Simulation summary

1. monoclinic CaLa3C (space group P21/c): r2SCAN La 5d electron count per atom (filled states) 2.2, La 5d-band center vs. E_F (occupied states) -1.31 eV, La 4f electron count per atom (filled states) 0.1, La 4f-band center vs. E_F (occupied states) -1.26 eV, C 2p electron count per atom (filled states) 3.1, C 2p-band center vs. E_F (occupied states) -1.85 eV
2. Ba2TiS4 (space group P21/c): r2SCAN+rVV10 Ba 5p electron count per atom (filled states) 6.0, occupied Ba 5p band center relative to the valence band maximum -11.91 eV, Ti 3d electron count per atom (filled states) 2.7, S 3p electron count per atom (filled states) 5.0, occupied S 3p band center relative to the valence band maximum -1.55 eV
3. CaAuZnSi2 (space group I-4m2): r2SCAN Au 5d electron count per atom (filled states) 9.6, Au 5d-band center vs. E_F (occupied states) -5.80 eV, Zn 3d electron count per atom (filled states) 10, Zn 3d-band center vs. E_F (occupied states) -8.01 eV, Si 3p electron count per atom (filled states) 3.7, Si 3p-band center vs. E_F (occupied states) -3.69 eV
4. Zn2GaAl6 (space group C2/m): r2SCAN Zn 3d electron count per atom (filled states) 9.9, Zn 3d-band center vs. E_F (occupied states) -7.90 eV, Ga 4s electron count per atom (filled states) 1.2, Ga 4s-band center vs. E_F (occupied states) -6.10 eV, Ga 4p electron count per atom (filled states) 2.3, Ga 4p-band center vs. E_F (occupied states) -4.04 eV
5. trigonal CsAgPbF6 (space group P312): r2SCAN Cs 5p electron count per atom (filled states) 6.0, occupied Cs 5p band center relative to the valence band maximum -6.22 eV, Ag 4d electron count per atom (filled states) 10, occupied Ag 4d band center relative to the valence band maximum -0.50 eV, Pb 6s electron count per atom (filled states) 0.8, occupied Pb 6s band center relative to the valence band maximum -8.07 eV
6. tetragonal CaZn2In2 (space group I4/mmm): r2SCAN Zn 3d electron count per atom (filled states) 10, Zn 3d-band center vs. E_F (occupied states) -7.53 eV, In 5s electron count per atom (filled states) 1.3, In 5s-band center vs. E_F (occupied states) -5.63 eV, In 5p electron count per atom (filled states) 2.8, In 5p-band center vs. E_F (occupied states) -2.97 eV
7. LaNiCu2Al4 (space group R-3m): r2SCAN Cu 3d electron count per atom (filled states) 9.7, Cu 3d-band center vs. E_F (occupied states) -3.90 eV, Al 3p electron count per atom (filled states) 2.4, Al 3p-band center vs. E_F (occupied states) -3.60 eV
8. hexagonal Sc3NiAl3Sn2 (space group P-62m): r2SCAN Sc 3d electron count per atom (filled states) 1.9, Sc 3d-band center vs. E_F (occupied states) -2.06 eV, Ni 3d electron count per atom (filled states) 8.9, Ni 3d-band center vs. E_F (occupied states) -2.49 eV, Al 3p electron count per atom (filled states) 2.4, Al 3p-band center vs. E_F (occupied states) -3.72 eV
9. orthorhombic La3Ag4Sn4 (space group Immm): r2SCAN La 5d electron count per atom (filled states) 2.2, La 5d-band center vs. E_F (occupied states) -2.05 eV, La 4f electron count per atom (filled states) 0.1, La 4f-band center vs. E_F (occupied states) -1.51 eV, Ag 4d electron count per atom (filled states) 9.8, Ag 4d-band center vs. E_F (occupied states) -4.94 eV
10. Rb2RuCl4F2 (space group C2/m): r2SCAN+rVV10 F 2p electron count per atom (filled states) 5.5, occupied F 2p band center relative to the valence band maximum -4.70 eV
11. rhombohedral CaB2S4 (space group R-3): r2SCAN B 2p electron count per atom (filled states) 2.3, S 3p electron count per atom (filled states) 4.6, occupied S 3p band center relative to the valence band maximum -2.13 eV
12. triclinic CuTaO3F (space group P-1): r2SCAN+U F 2p electron count per atom (filled states) 5.6, occupied F 2p band center relative to the valence band maximum -3.65 eV
13. monoclinic LiYb2Fe2N3 (space group C2/c): r2SCAN N 2p electron count per atom (filled states) 4.2, N 2p-band center vs. E_F (occupied states) -4.52 eV
14. triclinic Pd13P2 (space group P-1): r2SCAN Pd 4d electron count per atom (filled states) 9.3, Pd 4d-band center vs. E_F (occupied states) -2.70 eV, P 3p electron count per atom (filled states) 3.2, P 3p-band center vs. E_F (occupied states) -5.86 eV
15. monoclinic Sr6As2PSe (space group P21/c): r2SCAN+rVV10 As 4s electron count per atom (filled states) 1.8, As 4s-band center vs. E_F (occupied states) -10.31 eV, As 4p electron count per atom (filled states) 4.9, As 4p-band center vs. E_F (occupied states) -2.19 eV, P 3p electron count per atom (filled states) 4.9, P 3p-band center vs. E_F (occupied states) -2.34 eV
16. rhombohedral K2Th(BO3)2 (space group R-3m): r2SCAN B 2p electron count per atom (filled states) 1.0, occupied B 2p band center relative to the valence band maximum -4.17 eV, O 2p electron count per atom (filled states) 4.9, occupied O 2p band center relative to the valence band maximum -2.55 eV
17. trigonal LaRhTeO6 (space group P-31c): r2SCAN La 5d electron count per atom (filled states) 1.0, occupied La 5d band center relative to the valence band maximum -4.24 eV, La 4f electron count per atom (filled states) 0.2, occupied La 4f band center relative to the valence band maximum -2.99 eV, Rh 4d electron count per atom (filled states) 7.3, occupied Rh 4d band center relative to the valence band maximum -1.98 eV
18. rhombohedral ordered In0.5Al0.5Sb (space group R3m): r2SCAN+rVV10 In 5s electron count per atom (filled states) 1.1, occupied In 5s band center relative to the valence band maximum -6.01 eV, In 5p electron count per atom (filled states) 1.9, Al 3p electron count per atom (filled states) 1.9, Sb 5s electron count per atom (filled states) 1.4, occupied Sb 5s band center relative to the valence band maximum -9.51 eV
19. YRhGe (space group P-62m): r2SCAN Ge 4p electron count per atom (filled states) 3.0, Ge 4p-band center vs. E_F (occupied states) -2.75 eV
20. Zr6Pt7Al16 (space group Fm-3m): r2SCAN Zr 4d electron count per atom (filled states) 3.2, Zr 4d-band center vs. E_F (occupied states) -1.75 eV, Pt 5d electron count per atom (filled states) 9.0, Pt 5d-band center vs. E_F (occupied states) -4.73 eV, Al 3p electron count per atom (filled states) 2.3, Al 3p-band center vs. E_F (occupied states) -4.14 eV
21. orthorhombic LiSrLaS3 (space group Pnma): r2SCAN La 5d electron count per atom (filled states) 1.8, La 4f electron count per atom (filled states) 0.2, occupied La 4f band center relative to the valence band maximum -1.13 eV, S 3p electron count per atom (filled states) 5.1, occupied S 3p band center relative to the valence band maximum -1.57 eV
22. tetragonal Y2RhIr3Ge4 (space group P-4m2): r2SCAN Ge 4s electron count per atom (filled states) 1.3, Ge 4s-band center vs. E_F (occupied states) -9.62 eV, Ge 4p electron count per atom (filled states) 2.8, Ge 4p-band center vs. E_F (occupied states) -4.10 eV
23. ScZrIn6 (space group P4/mmm): r2SCAN In 5p electron count per atom (filled states) 2.1, In 5p-band center vs. E_F (occupied states) -3.74 eV
24. trigonal Na4Mg(SCN)6 (space group P-31c): r2SCAN C 2p electron count per atom (filled states) 2.1, occupied C 2p band center relative to the valence band maximum -3.75 eV, N 2p electron count per atom (filled states) 3.8, occupied N 2p band center relative to the valence band maximum -3.09 eV, S 3p electron count per atom (filled states) 4.4, occupied S 3p band center relative to the valence band maximum -1.72 eV